Simulation summary

- monoclinic zirconia, titanium on the zirconium site next to scandium on the zirconium site (Ti_Zr–Sc_Zr), charge 0, spin 1/2, about C1 symmetry, nucleus: Sc with 7 O at 2.12 to 2.34 Å, part of the defect, 2.19 Å from the atom with the most spin: r2SCAN on HSE06 geometries (remark: transition-metal guests' couplings missed their lab check; a lower, rearranged state exists) ⁴⁵Sc isotropic hfc constant -14.1 MHz, (A∥ − a_iso)/2 for the ⁴⁵Sc nucleus 0.44 MHz